Within r2SCAN meta-GGA, Ga2SiO5 [Cmc2_1, no. 36] is found to have an εs of 6.5.